We ran DFT-PBEsol on Ti4CN3 [Pm-3m] (at 7.5 GPa) and found that its lattice constant a is 4.191 Å, its density is 5.540 g/cm³, its mean distance to the nearest neighbour is 2.095 Å, its shortest distance from C to its first shell of neighbours is 2.095 Å, its longest distance from C to its first shell of neighbours is 2.095 Å and its change in volume is -2.400 %. We ran DFT-r2SCAN on luzonite Ga3AlAs4 (under an applied pressure of 6 GPa) and found that its lattice constant a is 5.540 Å, its density is 5.234 g/cm³, its mean distance to the nearest neighbour is 2.398 Å, its shortest distance from Ga to its first shell of neighbours is 2.399 Å, its longest distance from Ga to its first shell of neighbours is 2.399 Å and its change in volume is -6.751 %. We ran DFT-PBE on PtNiGeSi [#6] (biaxially strained by -1% in the (010) plane) and found that its lattice constant a is 5.419 Å, its lattice constant b is 3.598 Å, its lattice constant c is 5.938 Å, its density is 10.17 g/cm³, its mean distance to the nearest neighbour is 2.378 Å and its shortest distance from Pt to its first shell of neighbours is 2.432 Å. We ran DFT (LDA) on PbMgS2 [R3m] and found that its lattice constant a is 4.028 Å, its lattice constant c is 22.98 Å, its density is 4.561 g/cm³, its mean distance to the nearest neighbour is 2.513 Å, its shortest distance from Pb to its first shell of neighbours is 2.719 Å and its longest distance from Pb to its first shell of neighbours is 2.719 Å. When HfZrSe4 [P-3m1] (+1.5% biaxial strain in the (0001) plane) is calculated with PBE+D3(BJ), the lattice constant a is 3.784 Å, the lattice constant c is 12.04 Å, the density is 6.514 g/cm³, the mean distance to the nearest neighbour is 2.688 Å, the shortest distance from Zr to its first shell of neighbours is 2.695 Å and the longest distance from Zr to its first shell of neighbours is 2.695 Å. We ran PBE+U on Na2AgFeO3 [#14] and found that its lattice constant a is 6.213 Å, its lattice constant b is 12.61 Å, its lattice constant c is 6.167 Å and its β of the conventional cell is 118.9 °. When CsMnInF6 [#74] is calculated with PBE+U, the lattice constant a is 7.740 Å, the lattice constant b is 7.988 Å and the lattice constant c is 11.19 Å. When HfTi3Si8 [#21] (biaxially strained by -1% in the (001) plane) is calculated with DFT (LDA), the lattice constant a is 8.153 Å, the lattice constant b is 8.457 Å, the lattice constant c is 4.819 Å, the density is 5.464 g/cm³, the mean distance to the nearest neighbour is 2.505 Å and the shortest distance from Si to its first shell of neighbours is 2.481 Å. We ran DFT-PBE on RuCo [#166] and found that its lattice constant a is 2.623 Å, its lattice constant c is 12.59 Å, its density is 10.62 g/cm³ and its mean distance to the nearest neighbour is 2.588 Å. When Pb2ZrTaO6 [#123] (under an applied pressure of 12 GPa) is calculated with DFT-r2SCAN, the lattice constant a is 5.710 Å, the lattice constant c is 4.032 Å, the density is 9.885 g/cm³, the mean distance to the nearest neighbour is 2.159 Å, the shortest distance from Ta to its first shell of neighbours is 1.967 Å and the longest distance from Ta to its first shell of neighbours is 2.016 Å. When AlVSe4 [#82] (biaxially strained by -2.4% in the (001) plane) is calculated with DFT-PBEsol, the lattice constant a is 5.323 Å, the lattice constant c is 10.33 Å, the density is 4.468 g/cm³, the mean distance to the nearest neighbour is 2.301 Å, the shortest distance from Se to its first shell of neighbours is 2.279 Å and the longest distance from Se to its first shell of neighbours is 2.407 Å. When Cr3Hf2ZrN6 [#38] is calculated with DFT-PBEsol, the lattice constant a is 4.366 Å, the lattice constant b is 4.368 Å, the lattice constant c is 12.92 Å, the density is 9.273 g/cm³, the mean distance to the nearest neighbour is 2.080 Å and the shortest distance from Cr to its first shell of neighbours is 1.972 Å. When HfMoSe3Te [#156] is calculated with r2SCAN+rVV10, the lattice constant a is 3.511 Å, the lattice constant c is 13.44 Å, the density is 7.396 g/cm³, the mean distance to the nearest neighbour is 2.639 Å, the shortest distance from Te to its first shell of neighbours is 2.875 Å and the longest distance from Te to its first shell of neighbours is 2.875 Å. We ran DFT-PBEsol on HfSn3Se8 [#121] and found that its lattice constant a is 6.394 Å, its lattice constant c is 14.64 Å, its density is 6.472 g/cm³, its mean distance to the nearest neighbour is 2.639 Å, its shortest distance from Se to its first shell of neighbours is 2.588 Å and its longest distance from Se to its first shell of neighbours is 3.106 Å. We ran DFT-PBE on lanthanum niobate (LaNbO4) [#88] (biaxially strained by +1% in the (001) plane) and found that its lattice constant a is 5.487 Å, its lattice constant c is 11.64 Å, its density is 5.609 g/cm³, its mean distance to the nearest neighbour is 1.985 Å, its shortest distance from Nb to its first shell of neighbours is 1.878 Å and its longest distance from Nb to its first shell of neighbours is 1.878 Å. Experimentally, unstrained LaNbO4 (monoclinic, C2/c) has a density of 5.906 g/cm³ (powder, X-ray density, XRD unit cell). When GeSiO4 [#4] (biaxially strained by -0.75% in the (001) plane) is calculated with DFT-PBE, the lattice constant a is 5.041 Å, the lattice constant b is 5.077 Å, the lattice constant c is 7.155 Å, the density is 2.987 g/cm³, the mean distance to the nearest neighbour is 1.673 Å and the shortest distance from Ge to its first shell of neighbours is 1.754 Å. We ran rev-vdW-DF2 on Sc2Ge2Te5 [#164] (biaxially strained by +2.4% in the (0001) plane) and found that its lattice constant a is 4.269 Å, its lattice constant c is 16.77 Å, its density is 5.479 g/cm³, its mean distance to the nearest neighbour is 2.940 Å, its shortest distance from Te to its first shell of neighbours is 2.861 Å and its longest distance from Te to its first shell of neighbours is 3.092 Å. When Hf3P2S3 [#189] (biaxially strained by +0.5% in the (0001) plane) is calculated with DFT-PBE, the lattice constant a is 7.148 Å, the lattice constant c is 3.557 Å, the density is 7.317 g/cm³, the mean distance to the nearest neighbour is 2.575 Å, the shortest distance from Hf to its first shell of neighbours is 2.495 Å and the longest distance from Hf to its first shell of neighbours is 2.815 Å. We ran DFT (LDA) on α-titanium [#194] and found that its lattice constant a is 2.864 Å, its lattice constant c is 4.527 Å, its density is 4.944 g/cm³, its mean distance to the nearest neighbour is 2.803 Å, its shortest distance from Ti to its first shell of neighbours is 2.803 Å and its longest distance from Ti to its first shell of neighbours is 2.864 Å. As measured, Ti (P63/mmc) has a = 2.95, c = 4.69 Å (hcp, 298 K) and a density of 4.51 g/cm³ (hex). When HfMoN2 [P3m1] is calculated with DFT-r2SCAN, the lattice constant a is 2.974 Å, the lattice constant c is 17.13 Å, the density is 11.49 g/cm³ and the mean distance to the nearest neighbour is 2.224 Å. When SnGeO4 [#18] is calculated with DFT-PBE, the lattice constant a is 4.569 Å, the lattice constant b is 5.104 Å, the lattice constant c is 5.625 Å, the density is 6.464 g/cm³ and the mean distance to the nearest neighbour is 1.945 Å. We ran DFT-PBE on Ge3Si3N8 [#44] and found that its lattice constant a is 5.681 Å, its lattice constant b is 5.705 Å, its lattice constant c is 8.054 Å, its density is 5.270 g/cm³, its mean distance to the nearest neighbour is 1.870 Å and its shortest distance from Ge to its first shell of neighbours is 1.870 Å. We ran DFT-PBEsol on Cd2Zn2S3Se [#156] (uniaxial strain ε = +3.6% along [1-100]) and found that its lattice constant a is 4.069 Å, its lattice constant c is 13.15 Å, its density is 4.794 g/cm³, its mean distance to the nearest neighbour is 2.409 Å, its shortest distance from Zn to its first shell of neighbours is 2.319 Å and its longest distance from Zn to its first shell of neighbours is 2.444 Å. When CdSnO2 [P4mm] is calculated with PBE+D3(BJ), the lattice constant a is 3.967 Å, the lattice constant c is 4.326 Å, the density is 6.418 g/cm³ and the mean distance to the nearest neighbour is 2.221 Å. When Co2ZrSi2 [#139] is calculated with DFT-PBE, the lattice constant a is 3.742 Å, the lattice constant c is 9.674 Å, the density is 6.504 g/cm³, the mean distance to the nearest neighbour is 2.374 Å, the shortest distance from Co to its first shell of neighbours is 2.244 Å and the longest distance from Co to its first shell of neighbours is 2.244 Å. We ran DFT-PBEsol on RuCuAl2 [#65] (biaxially strained by -0.5% in the (100) plane) and found that its lattice constant a is 5.754 Å, its lattice constant b is 23.92 Å, its lattice constant c is 3.022 Å, its density is 6.982 g/cm³, its mean distance to the nearest neighbour is 2.549 Å and its shortest distance from Ru to its first shell of neighbours is 2.531 Å. We ran DFT-PBE on Mg4Zn3O7 [#166] and found that its lattice constant a is 3.032 Å, its lattice constant c is 52.00 Å, its density is 4.879 g/cm³ and its mean distance to the nearest neighbour is 2.138 Å. We ran DFT-r2SCAN on Hf3ZrC3N [#47] and found that its lattice constant a is 3.273 Å, its lattice constant b is 4.615 Å, its lattice constant c is 6.547 Å, its density is 11.37 g/cm³ and its mean distance to the nearest neighbour is 2.304 Å. We ran DFT-PBE on Pt5IrGe2Si [#6] (remark: doubtful) and found that its lattice constant a is 6.472 Å and its β of the conventional cell is 116.5 °. We ran DFT-PBEsol on CdZn2O3 [Imm2] (-1.5% biaxial strain in the (001) plane) and found that its lattice constant a is 3.252 Å, its lattice constant b is 9.864 Å, its lattice constant c is 4.841 Å, its density is 6.228 g/cm³, its mean distance to the nearest neighbour is 1.996 Å and its shortest distance from Zn to its first shell of neighbours is 1.953 Å. We ran DFT-r2SCAN on Li4Nb3Mn3Te2O16 [#8] (uniaxial strain ε = +2.4% along [010]) (remark: not the ground state) and found that its lattice constant a is 10.88 Å, its lattice constant b is 6.172 Å, its lattice constant c is 10.39 Å, its density is 4.675 g/cm³, its mean distance to the nearest neighbour is 1.938 Å and its shortest distance from Mn to its first shell of neighbours is 2.077 Å. When boron nitride (BN) [#187] is calculated with rVV10, the lattice constant a is 2.516 Å, the density is 2.268 g/cm³ and the mean distance to the nearest neighbour is 1.453 Å. Measurements on it find a = 2.504, c = 6.661 Å (α, hexagonal). Measurements on BN (zincblende, F-43m) find a density of 3.45 g/cm³ (experimental, not X-ray).